r2SCAN predicts that Ce$_{4}$Fe$_{3}$B$_{6}$ [No. 166] has an unscreened plasma frequency of 1.42 eV, an rms Fermi velocity ⟨v_F²⟩^(1/2) of 1.32 ×10⁵ m/s and a product of resistivity and mean free path of 36.4 ×10⁻¹⁶ Ω m².